Simulation summary

amorphous In-Ga oxide (In:Ga = 1:2), In atom (bonded to 6 O and 1 H; to 6 O without the defect; 2.11 Å from the defect) at an O vacancy with one H 2.3 Å away (charge -1; as H on metal; the missing O was bonded to 1 In and 3 Ga; the metals nearest to the vacant site are Ga at 1.6 Å, Ga at 1.7 Å, Ga at 2.3 Å, In at 2.7 Å and Ga at 3.3 Å) | r2SCAN meta-GGA (remark: not checked against measurements; a learned potential made the glass; metals trap two of the electrons, and in HSE06 such forms are almost never as stable as charge +1; without the cell's charged background, about 0.2 eV higher per unit of positive charge; with the core hole its sign may differ) | initial-state indium 1s core-electron binding energy minus its mean value in the film without defects: -0.28 eV | defect-induced initial-state shift in the In 1s binding energy of the same atom: 0.11 eV
amorphous In-Zn-O with In:Zn = 5:1, In atom (neighbours O at 2.10, 2.16, 2.17, 2.19 and 2.63 Å; H at 1.77 Å; nearest metal Zn at 3.24 Å; 1.77 Å from the defect) at interstitial H (charge -1; as H on metal; nearest metals In at 1.8 Å, Zn at 1.9 Å, In at 2.8 Å, Zn at 2.9 Å and In at 2.9 Å) | r2SCAN meta-GGA (remark: not checked against measurements; a learned potential made the glass; usually not the lowest form at this charge; without the cell's charged background, about 0.2 eV higher per unit of positive charge; with the core hole its sign may differ) | initial-state indium 1s core-electron binding energy minus its mean value in the film without defects: -0.14 eV | defect-induced initial-state shift in the In 1s binding energy of the same atom: -0.10 eV
amorphous phase of In-Ga-Zn-O with 5:1:3 cation stoichiometry, In atom (bonded to 5 O; to 4 O without the defect; 3.64 Å from the defect) at an O vacancy holding one H (charge +1; as H on metal; the missing O was bonded to 4 In; nearest metals In at 2.0 Å, In at 2.0 Å, In at 2.3 Å, In at 3.6 Å and In at 3.6 Å) | r2SCAN meta-GGA (remark: not checked against measurements; a learned potential made the glass; without the cell's charged background, about 0.2 eV higher per unit of positive charge; with the core hole its sign may differ) | initial-state indium 1s core-electron binding energy minus its mean value in the film without defects: -0.19 eV | defect-induced initial-state shift in the In 1s binding energy of the same atom: -0.28 eV
amorphous In-Ga-Zn oxide (In:Ga:Zn = 3:2:1), In atom (bonded to 5 O; 2.50 Å from the defect) at interstitial H (charge -1; as a hydroxyl; nearest metals In at 2.4 Å, Zn at 2.4 Å, In at 2.5 Å, Ga at 2.6 Å and In at 3.1 Å) | r2SCAN meta-GGA (remark: not checked against measurements; a learned potential made the glass; metals trap two of the electrons, and in HSE06 such forms are almost never as stable as charge +1; without the cell's charged background, about 0.2 eV higher per unit of positive charge; with the core hole its sign may differ) | initial-state indium 1s core-electron binding energy minus its mean value in the film without defects: 0.00 eV | defect-induced initial-state shift in the In 1s binding energy of the same atom: 0.40 eV
amorphous In-Ga-O with In:Ga = 1:1, In atom (bonded to 6 O; 3.68 Å from the defect) at an O vacancy holding one H (charge +1; as H on metal; the missing O was bonded to 1 In and 2 Ga; nearest metals Ga at 1.6 Å, In at 2.1 Å, Ga at 2.1 Å, In at 3.5 Å and Ga at 3.7 Å) | r2SCAN meta-GGA (remark: not checked against measurements; a learned potential made the glass; without the cell's charged background, about 0.2 eV higher per unit of positive charge; with the core hole its sign may differ) | initial-state indium 1s core-electron binding energy minus its mean value in the film without defects: 0.26 eV | defect-induced initial-state shift in the In 1s binding energy of the same atom: 0.14 eV
InGaZnO4 (amorphous), In atom (bonded to 5 O; to 6 O without the defect; 3.03 Å from the defect) at an O vacancy with one H 3.5 Å away (charge -1; as H on metal; the missing O was bonded to 3 In and 1 Zn; the metals nearest to the vacant site are Zn at 1.5 Å, Zn at 1.7 Å, Zn at 1.8 Å, Zn at 2.4 Å and Zn at 3.2 Å) | r2SCAN meta-GGA (remark: not checked against measurements; a learned potential made the glass; metals trap two of the electrons, and in HSE06 such forms are almost never as stable as charge +1; includes a lasting rearrangement of the glass; without the cell's charged background, about 0.2 eV higher per unit of positive charge; with the core hole its sign may differ) | initial-state indium 1s core-electron binding energy minus its mean value in the film without defects: -0.03 eV | defect-induced initial-state shift in the In 1s binding energy of the same atom: 0.06 eV
amorphous In-Ga-O with In:Ga = 2:1, In atom (neighbours O at 2.11, 2.12, 2.16, 2.19, 2.29 and 2.35 Å; nearest metal Ga at 3.05 Å; 2.94 Å from the defect) at interstitial H (charge +1; as a hydroxyl; nearest metals Ga at 2.4 Å, Ga at 2.4 Å, Ga at 2.4 Å, In at 2.8 Å and In at 2.9 Å) | r2SCAN meta-GGA (remark: not checked against measurements; a learned potential made the glass; without the cell's charged background, about 0.2 eV higher per unit of positive charge; with the core hole its sign may differ) | initial-state indium 1s core-electron binding energy minus its mean value in the film without defects: 0.17 eV | defect-induced initial-state shift in the In 1s binding energy of the same atom: 0.42 eV
amorphous phase of In-Ga-Zn-O with 3:1:1 cation stoichiometry, In atom (bonded to 6 O; 3.54 Å from the defect) at an O vacancy holding one H (charge -1; as H on metal; the missing O was bonded to 3 In and 1 Zn; nearest metals In at 2.0 Å, Zn at 2.2 Å, In at 2.3 Å, In at 2.3 Å and Ga at 3.0 Å) | r2SCAN meta-GGA (remark: not checked against measurements; a learned potential made the glass; it may ionize in a larger cell; metals trap two of the electrons, and in HSE06 such forms are almost never as stable as charge +1; includes a lasting rearrangement of the glass; without the cell's charged background, about 0.2 eV higher per unit of positive charge; with the core hole its sign may differ) | initial-state indium 1s core-electron binding energy minus its mean value in the film without defects: 0.12 eV | defect-induced initial-state shift in the In 1s binding energy of the same atom: -0.26 eV
amorphous phase of In-Ga-Zn-O with 4:1:1 cation stoichiometry, In atom (bonded to 5 O; 3.34 Å from the defect) at interstitial H (charge +1; as a hydroxyl; nearest metals Ga at 2.7 Å, Ga at 2.7 Å, In at 2.8 Å, In at 2.8 Å and In at 3.0 Å) | r2SCAN meta-GGA (remark: not checked against measurements; a learned potential made the glass; without the cell's charged background, about 0.2 eV higher per unit of positive charge; with the core hole its sign may differ) | initial-state indium 1s core-electron binding energy minus its mean value in the film without defects: 0.43 eV | defect-induced initial-state shift in the In 1s binding energy of the same atom: 0.07 eV
amorphous In-Zn oxide (In:Zn = 1:2), In atom (with a share of the trapped electrons; neighbours O at 2.11, 2.21 and 2.22 Å; nearest metal Zn at 2.61 Å; 2.76 Å from the defect) at interstitial H (charge -1; as a hydroxyl; nearest metals In at 2.5 Å, In at 2.6 Å, In at 2.8 Å, In at 2.9 Å and In at 3.3 Å) | r2SCAN meta-GGA (remark: not checked against measurements; a learned potential made the glass; metals trap two of the electrons, and in HSE06 such forms are almost never as stable as charge +1; includes a lasting rearrangement of the glass; without the cell's charged background, about 0.2 eV higher per unit of positive charge; with the core hole its sign may differ) | initial-state indium 1s core-electron binding energy minus its mean value in the film without defects: 0.47 eV | defect-induced initial-state shift in the In 1s binding energy of the same atom: 0.34 eV
amorphous phase of In-Ga-Zn-O with 5:1:6 cation stoichiometry, In atom (bonded to 4 O; 3.43 Å from the defect) at an O vacancy with one H 3.7 Å away (charge -1; as H on metal; the missing O was bonded to 2 In and 2 Zn; the metals nearest to the vacant site are Zn at 1.8 Å, In at 2.0 Å, Zn at 2.3 Å, In at 2.7 Å and In at 3.4 Å) | r2SCAN meta-GGA (remark: not checked against measurements; a learned potential made the glass; it may ionize in a larger cell; metals trap two of the electrons, and in HSE06 such forms are almost never as stable as charge +1; without the cell's charged background, about 0.2 eV higher per unit of positive charge; with the core hole its sign may differ) | initial-state indium 1s core-electron binding energy minus its mean value in the film without defects: 0.61 eV | defect-induced initial-state shift in the In 1s binding energy of the same atom: 0.01 eV
amorphous In-Zn-O with In:Zn = 2:1, In atom (bonded to 5 O; 3.51 Å from the defect) at interstitial H (charge +1; as a hydroxyl; nearest metals In at 2.7 Å, In at 2.8 Å, Zn at 2.8 Å, In at 2.9 Å and In at 3.1 Å) | r2SCAN meta-GGA (remark: not checked against measurements; a learned potential made the glass; without the cell's charged background, about 0.2 eV higher per unit of positive charge; with the core hole its sign may differ) | initial-state indium 1s core-electron binding energy minus its mean value in the film without defects: -0.31 eV | defect-induced initial-state shift in the In 1s binding energy of the same atom: 0.03 eV
amorphous phase of In-Ga-Zn-O with 2:3:1 cation stoichiometry, In atom (with a share of the trapped electrons; neighbours O at 2.12, 2.12, 2.13 and 2.16 Å; nearest metal Ga at 3.07 Å; 2.04 Å from the defect) at an O vacancy (charge 0; the missing O was bonded to 2 In and 2 Ga; nearest metals Ga at 1.6 Å, In at 2.0 Å, In at 2.2 Å, Ga at 2.2 Å and Zn at 3.5 Å) | r2SCAN meta-GGA (remark: not checked against measurements; a learned potential made the glass; with the core hole its sign may differ) | initial-state indium 1s core-electron binding energy minus its mean value in the film without defects: 0.34 eV | defect-induced initial-state shift in the In 1s binding energy of the same atom: 0.27 eV
amorphous phase of In-Ga-Zn-O with 2:1:3 cation stoichiometry, In atom (bonded to 4 O; to 5 O without the defect; 3.06 Å from the defect) at an O vacancy holding two H (charge +2; as one H on metal and a hydroxyl; the missing O was bonded to 4 In; nearest metals In at 2.2 Å, In at 2.2 Å, In at 2.5 Å, Zn at 3.0 Å and In at 3.1 Å) | r2SCAN meta-GGA (remark: not checked against measurements; a learned potential made the glass; includes a lasting rearrangement of the glass; without the cell's charged background, about 0.2 eV higher per unit of positive charge; with the core hole its sign may differ) | initial-state indium 1s core-electron binding energy minus its mean value in the film without defects: 0.50 eV | defect-induced initial-state shift in the In 1s binding energy of the same atom: 0.62 eV
amorphous In-Ga-Zn oxide (In:Ga:Zn = 1:1:2), In atom (bonded to 5 O; to 6 O without the defect; 2.31 Å from the defect) at an O vacancy (charge +2; the missing O was bonded to 2 In and 2 Zn; nearest metals Zn at 2.3 Å, In at 2.3 Å, In at 2.4 Å, Zn at 2.9 Å and Zn at 3.2 Å) | r2SCAN meta-GGA (remark: not checked against measurements; a learned potential made the glass; includes a lasting rearrangement of the glass; without the cell's charged background, about 0.2 eV higher per unit of positive charge; with the core hole its sign may differ) | initial-state indium 1s core-electron binding energy minus its mean value in the film without defects: 0.37 eV | defect-induced initial-state shift in the In 1s binding energy of the same atom: 0.68 eV
amorphous In2O3, In atom (bonded to 6 O; 3.24 Å from the defect) at two interstitial H from a split H2 (charge 0; as one H on metal and a hydroxyl; the metals nearest to either H are In at 1.9 Å, In at 2.1 Å, In at 2.6 Å, In at 2.6 Å and In at 3.1 Å) | r2SCAN meta-GGA (remark: not checked against measurements; a learned potential made the glass; includes a lasting rearrangement of the glass; with the core hole its sign may differ) | initial-state indium 1s core-electron binding energy minus its mean value in the film without defects: -0.09 eV | defect-induced initial-state shift in the In 1s binding energy of the same atom: -0.13 eV
amorphous In-Ga-O with In:Ga = 3:1, In atom (bonded to 6 O; 3.80 Å from the defect) at an O vacancy with one H 2.3 Å away (charge -1; as H on metal; the missing O was bonded to 3 In; the metals nearest to the vacant site are In at 1.3 Å, In at 2.0 Å, In at 2.5 Å, In at 3.7 Å and In at 3.8 Å) | r2SCAN meta-GGA (remark: not checked against measurements; a learned potential made the glass; the structure isn't a minimum in HSE06; it may ionize in a larger cell; metals trap two of the electrons, and in HSE06 such forms are almost never as stable as charge +1; without the cell's charged background, about 0.2 eV higher per unit of positive charge; with the core hole its sign may differ) | initial-state indium 1s core-electron binding energy minus its mean value in the film without defects: -0.08 eV | defect-induced initial-state shift in the In 1s binding energy of the same atom: -0.09 eV
amorphous In-Zn-O with In:Zn = 1:3, In atom (bonded to 5 O; to 6 O without the defect; 3.78 Å from the defect) at interstitial H (charge +1; as a hydroxyl; nearest metals Zn at 2.4 Å, Zn at 2.5 Å, In at 2.6 Å, In at 2.9 Å and Zn at 2.9 Å) | r2SCAN meta-GGA (remark: not checked against measurements; a learned potential made the glass; includes a lasting rearrangement of the glass; without the cell's charged background, about 0.2 eV higher per unit of positive charge; with the core hole its sign may differ) | initial-state indium 1s core-electron binding energy minus its mean value in the film without defects: -0.15 eV | defect-induced initial-state shift in the In 1s binding energy of the same atom: -0.12 eV
amorphous In-Zn-O with In:Zn = 1:1, In atom (with a share of the trapped electrons; neighbours O at 2.14, 2.15 and 2.20 Å; nearest metal Zn at 2.71 Å; 1.45 Å from the defect) at an O vacancy (charge 0; the missing O was bonded to 1 In and 3 Zn; nearest metals In at 1.5 Å, Zn at 1.9 Å, Zn at 2.2 Å, Zn at 2.9 Å and Zn at 3.3 Å) | r2SCAN meta-GGA (remark: not checked against measurements; a learned potential made the glass; with the core hole its sign may differ) | initial-state indium 1s core-electron binding energy minus its mean value in the film without defects: 0.32 eV | defect-induced initial-state shift in the In 1s binding energy of the same atom: 0.37 eV
amorphous phase of In-Ga-Zn-O with 1:2:1 cation stoichiometry, In atom (bonded to 6 O; 2.58 Å from the defect) at interstitial H (charge +1; as a hydroxyl; nearest metals Zn at 2.4 Å, Ga at 2.4 Å, In at 2.6 Å, In at 2.6 Å and In at 2.7 Å) | r2SCAN meta-GGA (remark: not checked against measurements; a learned potential made the glass; without the cell's charged background, about 0.2 eV higher per unit of positive charge; with the core hole its sign may differ) | initial-state indium 1s core-electron binding energy minus its mean value in the film without defects: -0.28 eV | defect-induced initial-state shift in the In 1s binding energy of the same atom: 0.00 eV
amorphous phase of In-Ga-Zn-O with 10:1:1 cation stoichiometry, In atom (bonded to 5 O; 2.83 Å from the defect) at interstitial H (charge -1; as a hydroxyl; nearest metals In at 2.7 Å, In at 2.8 Å, In at 2.8 Å, In at 3.0 Å and In at 3.0 Å) | r2SCAN meta-GGA (remark: not checked against measurements; a learned potential made the glass; metals trap two of the electrons, and in HSE06 such forms are almost never as stable as charge +1; includes a lasting rearrangement of the glass; without the cell's charged background, about 0.2 eV higher per unit of positive charge; with the core hole its sign may differ) | initial-state indium 1s core-electron binding energy minus its mean value in the film without defects: -0.45 eV | defect-induced initial-state shift in the In 1s binding energy of the same atom: -0.05 eV
amorphous phase of In-Ga-Zn-O with 1:3:6 cation stoichiometry, In atom (bonded to 5 O; 2.91 Å from the defect) at interstitial H (charge +1; as a hydroxyl; nearest metals Zn at 2.3 Å, Zn at 2.4 Å, Zn at 2.8 Å, Zn at 2.9 Å and In at 2.9 Å) | r2SCAN meta-GGA (remark: not checked against measurements; a learned potential made the glass; without the cell's charged background, about 0.2 eV higher per unit of positive charge; with the core hole its sign may differ) | initial-state indium 1s core-electron binding energy minus its mean value in the film without defects: -0.17 eV | defect-induced initial-state shift in the In 1s binding energy of the same atom: 0.13 eV
amorphous phase of In-Ga-Zn-O with 2:1:1 cation stoichiometry, In atom (bonded to 6 O; 3.69 Å from the defect) at an O vacancy (charge 0; the missing O was bonded to 1 In, 2 Ga and 1 Zn; nearest metals Ga at 1.6 Å, Ga at 1.6 Å, In at 2.2 Å, Zn at 2.4 Å and In at 3.7 Å) | r2SCAN meta-GGA (remark: not checked against measurements; a learned potential made the glass; with the core hole its sign may differ) | initial-state indium 1s core-electron binding energy minus its mean value in the film without defects: 0.25 eV | defect-induced initial-state shift in the In 1s binding energy of the same atom: 0.07 eV
amorphous phase of In-Ga-Zn-O with 1:1:4 cation stoichiometry, In atom (bonded to 4 O and 1 H; to 5 O without the defect; 1.89 Å from the defect) at an O vacancy holding two H (charge 0; as two H on metals; the missing O was bonded to 2 In and 2 Zn; nearest metals In at 2.0 Å, Zn at 2.1 Å, Zn at 2.2 Å, In at 2.9 Å and Ga at 3.1 Å) | r2SCAN meta-GGA (remark: not checked against measurements; a learned potential made the glass; with the core hole its sign may differ) | initial-state indium 1s core-electron binding energy minus its mean value in the film without defects: 0.05 eV | defect-induced initial-state shift in the In 1s binding energy of the same atom: 0.35 eV